DFT results

zinc selenide, interstitial H neighboring an Al dopant on a Zn site, charge 0, C3v symmetry
functional: DFT (r2SCAN)
bond length Al-H (at the defect, 64-site cell, one k-point): 1.620 Å
net spin moment: 0 μB